Simulation summary

Task: estimate the transition-state theory on r²SCAN+rVV10 result for the reaction O-H* + SiHMe(OEt)2 → O-SiHMe(OEt)* + EtOH (first ligand exchange) on hydroxylated α-Al2O3(0001), with 15.3 bridging OH per nm² (1.37 nm² cell) (remark: this method missed its lab check on barriers; a higher saddle may lie on the way).
Answer: log10 of the rate constant (s⁻¹) for reaction from the adsorbed state at 100 °C -0.4, log10 of the rate constant (s⁻¹) for reaction from the adsorbed state at 200 °C 2.2, log10 of the rate constant (s⁻¹) for reaction from the adsorbed state at 300 °C 3.9 and log10 of the rate constant (s⁻¹) for reaction from the adsorbed state at 400 °C 5.1

Q: What does DFT-PBEsol give for the band of the Si-O stretch of O bonded to Ru and Si (one mode per cell) at the reacting site before the step O-Ru(C5H5)* + HCOOH → O-Ru(O2CH)* + CpH (earlier: RuCp2 binds at O-H and loses Cp as CpH) on hydroxylated α-cristobalite SiO2(101) (single silanols, 4.9 OH/nm²) (cell area 1.6 nm²)?
A: The mean bond length ⟨r⟩ of the stretching bonds is 1.605 angstrom.

Task: estimate the DFT-r2SCAN result for Si on the Hf site complexed with a substitutional P impurity at the Si site (SiHf–PSi) in HfSiO4 (space group No. 141) (charge -1, C1 symmetry, atom: the defect's P, with 4 O as neighbours).
Answer: largest wavenumber from the one-atom partial Hessian (rest of the lattice frozen) 832 cm-1, Einstein wavenumber along the intermediate principal axis (all other atoms fixed) 726 cm-1 and single-atom vibrational frequency in the softest direction with all other atoms frozen 673 cm-1

Task: estimate the HSE06+D3(BJ) result for the W_Hf defect near the amorphous HfO2/1L WS2 interface (d = 2.8 Å from interface 1 into a-HfO2, local coordination 6 × O) (remark: one site in one model; shallow levels aren't counted).
Answer: energetically favored charge state with EF at the top of the valence band of monolayer WS2 2 e and stable charge state with the Fermi level at the conduction band minimum of monolayer WS2 1 e

Q: What does DFT-r2SCAN give for a substitutional Cu impurity at the Zn site complexed with a substitutional Al impurity at the Zn site (CuZn–AlZn) in wurtzite ZnO (space group No. 186) (charge 0, C1 symmetry, local vibrational mode: the 4th highest of 7, mostly of atoms other than the defect's Al) (remark: the structure may be metastable in r2SCAN)?
A: The proportion of the vibrational mode's kinetic energy carried by an O neighbour 1.80 Å away from the Al of the defect (greater share of 2 such neighbours) is 0.33, the fraction of the mode's kinetic energy on an O atom 1.80 Å from the defect's Al (smaller fraction of 2 such atoms) is 0.28, the squared amplitude of the normalised mass-weighted eigenvector on one O atom at a distance of 1.79 Å from the defect Al is 0.23, the squared amplitude of the normalised mass-weighted eigenvector on one O atom at a distance of 1.75 Å from the defect Al is 0.08 and the mode kinetic energy fraction on the defect Al is 0.05.

Task: estimate the harmonic transition-state theory on optB88-vdW//rev-vdW-DF2 result for the reaction of adsorbed cyclo[C(CH2CH3)CH(O)CHCHCH] with adsorbed O to adsorbed cyclo[C(CHCH3)CH(O)CHCHCH] and OH on Rh(100) (remark: the same calculation in rev-vdW-DF2 missed its lab check on barriers).
Answer: log₁₀(k1/s⁻¹), forward step, per site with θ = 1 for each adsorbed reactant, T = 200 °C 3.7, log₁₀(k1/s⁻¹), forward step, per site with θ = 1 for each adsorbed reactant, T = 300 °C 5.2, log₁₀(k1/s⁻¹), forward step, per site with θ = 1 for each adsorbed reactant, T = 400 °C 6.3 and log10 of the site-normalized backward rate constant in s⁻¹ at unit coverages, 300 °C 3.9

Q: What does r²SCAN+rVV10 give for the band of the rock of CH3 bonded to Si (the higher in wavenumber of 2 such; 2 modes per cell) at the reacting site after the step N-H* + SiMe3(NMe2) → N-SiMe2(NMe2)* + CH4 on β-Si3N4(0001) with 6.0 NH2 and 6.0 NH per nm² (1.5 nm² cell) (remark: not checked against measurements; the product may have lower forms)?
A: The IR intensity per cell with the field normal to the surface is 13 km/mol.

Q: What does transition-state theory on r²SCAN+rVV10 give for the reaction Y-O + H2 → Y-H + H-O of one molecule with one Y-O bond in Y2O3 glass (a 2.28-Å bond chosen so that the product is low in energy, with 6 O on the attacked Y and 4 Y on the leaving O at 89°, 100° and 134° to the bond) (remark: not checked against measurements; a learned potential made the glass; other bonds change too; the attacked bond doesn't fully break; no tunnelling or back reaction)?
A: The log₁₀(k0/s⁻¹) at 25 °C, with the zero-point term absorbed into the prefactor k0 is 13.6, the log₁₀(k0/s⁻¹) at 400 °C, with the zero-point term absorbed into the prefactor k0 is 13.0 and the log₁₀(k0/s⁻¹) at 900 °C, with the zero-point term absorbed into the prefactor k0 is 12.7.